{"compound": "monoclinic Cu4Si2TeSe5", "space_group": "Cm, No. 8", "method": "DFT (r2SCAN)", "heat of formation [eV/atom]": -0.3}
{"compound": "Si5C2Ge3", "space_group": "R3m", "method": "SOGGA", "remark": "doubtful: it includes the strain energy of another functional's geometry", "heat of formation [eV/atom]": 0.3}
{"compound": "SrCaPd8Sn4", "space_group": "I422", "method": "TPSS", "remark": "doubtful: it includes the strain energy of another functional's geometry", "heat of formation [eV/atom]": -0.7}
{"compound": "trigonal Sn2Mo2S3Se5", "space_group": "P3m1, No. 156", "method": "SevenNet-l3i5 (machine-learned potential)", "remark": "doubtful: it includes the strain energy of another functional's geometry", "heat of formation [eV/atom]": -0.3}
{"compound": "tetragonal MnCo4Al5", "space_group": "P4/mmm, No. 123", "method": "AM05", "remark": "doubtful: it includes the strain energy of another functional's geometry", "heat of formation [eV/atom]": -0.5}
{"compound": "trigonal Fe3Co3Pd4", "space_group": "P3m1, No. 156", "method": "MACE-MPA-0 (machine-learned potential)", "heat of formation [eV/atom]": 0.1}
{"compound": "TaTi2S4Se2", "space_group": "P3m1", "method": "rev-vdW-DF2", "heat of formation [eV/atom]": -1.1}
{"compound": "orthorhombic C2Cl4N3Bi", "space_group": "Cmcm, No. 63", "method": "rVV10", "heat of formation [eV/atom]": 0.0}
{"compound": "orthorhombic In4AlP4Sb", "space_group": "Imm2, No. 44", "method": "GAM", "heat of formation [eV/atom]": 0.0}
{"compound": "orthorhombic Ti3Co3IrAl", "space_group": "C2221, No. 20", "method": "DFT-LDA", "remark": "doubtful: it includes the strain energy of another functional's geometry", "heat of formation [eV/atom]": -0.6}
{"compound": "C8H4N2O2", "space_group": "P21/c", "method": "r²SCAN+D3(BJ)", "heat of formation [eV/atom]": -0.2}
{"compound": "triclinic C10H9ClN2O", "space_group": "P-1, No. 2", "method": "r²SCAN+D4", "remark": "doubtful: it includes the strain energy of another functional's geometry", "heat of formation [eV/atom]": -0.2}
{"compound": "trigonal BaMoPO6", "space_group": "P312, No. 149", "method": "WC", "remark": "doubtful: it includes the strain energy of another functional's geometry", "heat of formation [eV/atom]": -2.3}
{"compound": "orthorhombic Sr2CdSb2", "space_group": "Cmc21, No. 36", "method": "DFT (r2SCAN)", "heat of formation [eV/atom]": -1.0}
{"compound": "orthorhombic TaZr2TiN2", "space_group": "Amm2, No. 38", "method": "hybrid DFT (HSE06)", "remark": "doubtful: it includes the strain energy of another functional's geometry", "heat of formation [eV/atom]": -1.3}
{"compound": "IrCoCu2Al6", "space_group": "P3m1", "method": "DFT (PBEsol)", "heat of formation [eV/atom]": -0.5}
{"compound": "monoclinic Al3AsS3", "space_group": "Cm, No. 8", "method": "DFT (r2SCAN)", "heat of formation [eV/atom]": -1.1}
{"compound": "tetragonal GdZn2SiGe", "space_group": "P4/mmm, No. 123", "method": "MACE-MPA-0 (machine-learned potential)", "heat of formation [eV/atom]": -0.4}
{"compound": "tetragonal CuCd2AlTe4", "space_group": "I-42m, No. 121", "method": "DFT (r2SCAN)", "heat of formation [eV/atom]": -0.5}
{"compound": "MnFe4Co2Pd", "space_group": "I4/mmm", "method": "MACE-MPA-0 (machine-learned potential)", "heat of formation [eV/atom]": 0.1}
{"compound": "trigonal MgInMnCl6", "space_group": "P312, No. 149", "method": "DFT (PBEsol)", "heat of formation [eV/atom]": -1.3}
{"compound": "Ru2PtAgAl6", "space_group": "Amm2", "method": "AM05", "remark": "doubtful: it includes the strain energy of another functional's geometry", "heat of formation [eV/atom]": -0.6}
{"compound": "Ca2HfGeO6", "space_group": "I4/m", "method": "hybrid DFT (HSE06)", "heat of formation [eV/atom]": -2.9}
{"compound": "orthorhombic LaAu2", "space_group": "Cmmm, No. 65", "method": "DFT (r2SCAN)", "heat of formation [eV/atom]": -0.9}
{"compound": "Ag2CuGeSe2Te2", "space_group": "P1", "method": "PET-MAD-S 1.6 (machine-learned potential)", "heat of formation [eV/atom]": -0.1}
{"compound": "orthorhombic La4NbZrO10", "space_group": "Amm2, No. 38", "method": "rMS-RPBEl", "remark": "doubtful: it includes the strain energy of another functional's geometry", "heat of formation [eV/atom]": -3.1}
{"compound": "monoclinic SrCaSCl2", "space_group": "P2/m, No. 10", "method": "rev-vdW-DF2", "heat of formation [eV/atom]": -2.5}
{"compound": "rhombohedral SbScO3", "space_group": "R3m, No. 160", "method": "DFT (PBEsol)", "heat of formation [eV/atom]": -2.5}
{"compound": "orthorhombic Au2Cu3NiGa2", "space_group": "Amm2, No. 38", "method": "DFT (PBEsol)", "heat of formation [eV/atom]": -0.1}
{"compound": "hexagonal Cu6SbSn", "space_group": "P-6m2, No. 187", "method": "DFT (r2SCAN)", "heat of formation [eV/atom]": 0.1}
{"compound": "rhombohedral PbSrAsBr", "space_group": "R3m, No. 160", "method": "r²SCAN+rVV10", "heat of formation [eV/atom]": -1.4}
{"compound": "trigonal ZrTa6Nb2", "space_group": "P-3m1, No. 164", "method": "PET-OMat-S (machine-learned potential)", "heat of formation [eV/atom]": 0.1}